Simulation summary

When GeSi4 (space group R-3m) is calculated with GFN1-xTB (tight binding), the theoretical largest energy gap near the Fermi level is 0.481 eV and the theoretical energy gap between occupied and unoccupied states is 0.481 eV. When Si0.8Ge0.2 (alloy, amorphous) is measured, the optical gap is 1.62 eV (film, hydrogenated (a-Si1-xGex:H), glow discharge).
We ran LAK on a chlorine atom occupying an oxygen lattice site (ClO) in rutile-type RuO2 (1 of 16 replaced) (remark: doubtful: it includes the strain energy of another functional's geometry) and found that its substitutional energy is 2.39 eV.
We ran DFT-LDA on the rhombohedral NbNaO3(11-20) surface (space group R3c) (8.1 Å thin film) and found that its E_vac − E_CBM is 4.64 eV.
We ran DFT (PBEsol) on a two-dimensional (2D) nanosheet of Hf3Se5S and found that its VBM depth below vacuum is 5.58 eV.
When BiSb3Te6 (space group Cm) is calculated with PET-OMAD-S+D3(BJ) (machine-learned potential), the cell volume per atom is 30.1 Å³/atom.
We ran DFT (PBEsol) on a neutral Ge vacancy in GeSiN2O (space group Cm) (under -2.25% of biaxial strain in the (100) plane (on the ordered crystal's own axes), 30-atom cell) and found that its net spin magnetisation per cell is 3.999 μ_B.
We ran DFT (PBEsol) on a zinc atom occupying a nickel lattice site (ZnNi) in Ni2B (space group I4/mcm) (1 of 16 replaced) and found that its DOS within ~0.4 eV of E_F is 0.540 states/eV per atom.
We ran DFT (r2SCAN) on the alpha-Ta2C(10-10) surface (8.0 Å thin film) and found that its DOS within ~0.2 eV of E_F is 0.757 states/eV per atom.